Simulation summary

With GLLB-SC, we obtain for SnZnSe2 (R3m) (at 1 GPa) a theoretical E_g^dir of 1.169 eV. With HSEsol, we obtain for KScTe2 (P6_3/mmc) a theoretical E_g^dir of 2.213 eV, a directionally averaged hole effective mass (harmonic mean) of 0.325 m_e, a G_Hill of 20.64 GPa, an isotropic Young's modulus in the Voigt–Reuss–Hill (VRH) scheme of 51.59 GPa, a C11 of 63.71 GPa and a C12 of 22.05 GPa. With Hartree-Fock, we obtain for NaLi2Ta3O6 (Cm) a theoretical E_g^dir of 8.579 eV. With HSE06, we obtain for SrGe2Te3 (P-3m1) a theoretical E_g^dir of 1.591 eV. With HSE06, we obtain for ordered Sn0.25Si0.75 (P3m1) a theoretical E_g^dir of 0.686 eV. With MS2, we obtain for LiInC (F-43m) (remark: doubtful: the gap is so narrow that the bands may be crossed or inverted) a theoretical E_g^dir of 0.060 eV. With r²SCANh, we obtain for AgZn2InO4 (I-42m) a theoretical E_g^dir of 0.902 eV. With HSE06@PBE, we obtain for CuAu-ordered Ga0.5Al0.5N (at 12 GPa) a theoretical E_g^dir of 4.667 eV. Calculations on CsKSb2SSe3 (P1) with CAM-B3LYP yield a theoretical E_g^dir of 4.860 eV. Calculations on CsLiZnSe2 (I-4m2) with HSE06 yield a theoretical E_g^dir of 2.990 eV. With HISS, we obtain for CuGePS (R3m) (+2.25% shear strain between [1-100] and [11-20]) (remark: doubtful) a theoretical E_g^dir of 1.124 eV. With HSE06, we obtain for SrCdO2 (P4/mmm) (lattice parameters set to SrCaO2 values) a theoretical E_g^dir of 1.669 eV. With HSE06, we obtain for Cu3PS4 (copper thiophosphate) (P-43m) a theoretical E_g^dir of 1.503 eV, a G_Hill of 31.72 GPa, an isotropic Young's modulus in the Voigt–Reuss–Hill (VRH) scheme of 83.61 GPa, a C11 of 104.9 GPa, a C12 of 62.37 GPa and a C44 of 41.45 GPa. With HSE06, we obtain for CsRb2ReO4 (I-4) a theoretical E_g^dir of 3.384 eV, a directionally averaged hole effective mass (harmonic mean) of 4.793 m_e, a G_Hill of 11.20 GPa, an isotropic Young's modulus in the Voigt–Reuss–Hill (VRH) scheme of 29.59 GPa, a C11 of 62.53 GPa and a C12 of 21.19 GPa. With HSE06, we obtain for Zn3HgW2O8 (P1) a theoretical E_g^dir of 2.030 eV. Calculations on KSeO2H (P21/m) with HSE06 yield a theoretical E_g^dir of 4.068 eV, a G_Hill of 7.32 GPa, an isotropic Young's modulus in the Voigt–Reuss–Hill (VRH) scheme of 18.33 GPa, a ν_VRH of 0.252, an aggregate compressional wave velocity V_P of 2.836 km/s and a speed of sound (shear waves, polycrystal) of 1.633 km/s.